Computed values

Compound	Space group	System	Theory	Result
MoVN	P3m1, #156	-	HSE06 hybrid DFT	density of electronic states g(E) within roughly 0.2 eV on either side of the Fermi level 0.511 states/eV per atom; average band velocity magnitude at EF 6.093 10⁵ m/s
NbWSSe3	P3m1, #156	biaxial ε∥ = +0.8%, (0001) plane	r²SCAN+D3(BJ)	density of electronic states g(E) within roughly 0.2 eV on either side of the Fermi level 0.511 states/eV per atom; elastic strain energy 1.877 meV per atom; mean biaxial stress (tension positive) 1.831 GPa
TaN	Pm-3m, #221	-	HSE06 hybrid DFT	density of electronic states g(E) within roughly 0.2 eV on either side of the Fermi level 0.592 states/eV per atom
HfZrPb	P4/nmm, #129	fixed HfZrSn cell	HSEsol	density of electronic states g(E) within roughly 0.2 eV on either side of the Fermi level 0.541 states/eV per atom
YAlGa	P-6m2	on the lattice of YAlSi	HISS	density of electronic states g(E) within roughly 0.2 eV on either side of the Fermi level 0.358 states/eV per atom; average band velocity magnitude at EF 7.168 10⁵ m/s
MoPtNi2	I4/mmm, #139	-	r2SCAN meta-GGA	density of electronic states g(E) within roughly 0.2 eV on either side of the Fermi level 0.756 states/eV per atom; average band velocity magnitude at EF 3.622 10⁵ m/s; ħω_p (directional average) 4.998 eV; unscreened plasma energy in the basal plane 5.793 eV; mean ρ0 × λ over crystal directions 8.653 10⁻¹⁶ Ω m²; basal-plane ρλ 6.504 10⁻¹⁶ Ω m²
Pt2S2SeTe	P3m1, #156	-	rVV10	density of electronic states g(E) within roughly 0.2 eV on either side of the Fermi level 0.272 states/eV per atom; Hill shear modulus 27.73 GPa; VRH Young's modulus 70.17 GPa; c11 152.2 GPa; c12 50.24 GPa; c13 34.78 GPa
PtRh	P4/mmm, #123	-	DFT-LDA	density of electronic states g(E) within roughly 0.2 eV on either side of the Fermi level 1.691 states/eV per atom
Ta2NbSi	Ama2	-	r²SCAN+rVV10	density of electronic states g(E) within roughly 0.2 eV on either side of the Fermi level 1.036 states/eV per atom
ZrTaAlC	P6_3mc, #186	-	SCAN+rVV10	density of electronic states g(E) within roughly 0.2 eV on either side of the Fermi level 0.319 states/eV per atom
Mg2LaAg	F-43m, #216	-	r2SCAN meta-GGA	density of electronic states g(E) within roughly 0.2 eV on either side of the Fermi level 0.516 states/eV per atom; average band velocity magnitude at EF 3.584 10⁵ m/s; Hill shear modulus 20.11 GPa; VRH Young's modulus 53.00 GPa; c11 69.23 GPa; c12 38.14 GPa
ZrPt2S2Te4	P3m1	-	rVV10	density of electronic states g(E) within roughly 0.2 eV on either side of the Fermi level 0.473 states/eV per atom; Hill shear modulus 26.03 GPa; VRH Young's modulus 65.46 GPa; c11 115.0 GPa; c12 36.26 GPa; c13 26.66 GPa
SrTa2Si2C	P4/mmm, #123	-	r2SCAN meta-GGA	density of electronic states g(E) within roughly 0.2 eV on either side of the Fermi level 0.366 states/eV per atom; ħω_p (directional average) 2.465 eV; unscreened plasma energy in the basal plane 2.712 eV; c-axis unscreened plasma energy 1.878 eV; mean ρ0 × λ over crystal directions 32.31 10⁻¹⁶ Ω m²; basal-plane ρλ 26.11 10⁻¹⁶ Ω m²
Zr2C	P4_2/mnm, #136	-	DFT-LDA	density of electronic states g(E) within roughly 0.2 eV on either side of the Fermi level 0.724 states/eV per atom
PdNiGe	P4/nmm, #129	+1.5% uniaxial deformation along [110], cell otherwise fixed	GGA-PBEsol	density of electronic states g(E) within roughly 0.2 eV on either side of the Fermi level 0.172 states/eV per atom; elastic strain energy 2.579 meV per atom; uniaxial stress σ (positive in tension) 4.019 GPa
WPt3Zn2	P4/mmm	-	HSEsol	density of electronic states g(E) within roughly 0.2 eV on either side of the Fermi level 0.335 states/eV per atom; Hill shear modulus 103.4 GPa; VRH Young's modulus 269.8 GPa; c11 451.0 GPa; c12 69.74 GPa; c13 180.1 GPa
TaPd	P4/nmm, #129	+3% biaxial (001) strain at constant perpendicular cell length	HISS	density of electronic states g(E) within roughly 0.2 eV on either side of the Fermi level 0.345 states/eV per atom; average band velocity magnitude at EF 6.287 10⁵ m/s; elastic strain energy 45.11 meV per atom; mean biaxial stress (tension positive) 13.82 GPa
YPd3Al2	P6/mmm, #191	-	DFT-LDA	density of electronic states g(E) within roughly 0.2 eV on either side of the Fermi level 0.442 states/eV per atom
Hf3Ti2In	Cmmm, #65	-	WC	density of electronic states g(E) within roughly 0.2 eV on either side of the Fermi level 1.240 states/eV per atom
Pt7Au	Fm-3m, #225	-	HSE06 hybrid DFT	density of electronic states g(E) within roughly 0.2 eV on either side of the Fermi level 0.967 states/eV per atom
La2Ru4ZnSn3	P-4m2, #115	-	WC	density of electronic states g(E) within roughly 0.2 eV on either side of the Fermi level 0.488 states/eV per atom
CaMg3	Fm-3m	-	GGA-PBEsol	density of electronic states g(E) within roughly 0.2 eV on either side of the Fermi level 0.583 states/eV per atom; average band velocity magnitude at EF 6.239 10⁵ m/s; Hill shear modulus 17.31 GPa; VRH Young's modulus 43.93 GPa; c11 41.25 GPa; c12 26.90 GPa
Zr2Si	I4/mcm	-	r2SCAN meta-GGA	density of electronic states g(E) within roughly 0.2 eV on either side of the Fermi level 0.463 states/eV per atom; Hill shear modulus 96.67 GPa; VRH Young's modulus 233.0 GPa; c11 242.2 GPa; c12 74.55 GPa; c13 74.76 GPa
fluorite-type PtSn2	Fm-3m	-1.2% biaxial strain in the (110) plane	GGA-PBEsol	density of electronic states g(E) within roughly 0.2 eV on either side of the Fermi level 0.345 states/eV per atom; average band velocity magnitude at EF 8.675 10⁵ m/s; elastic strain energy 2.740 meV per atom; mean biaxial stress (tension positive) -1.523 GPa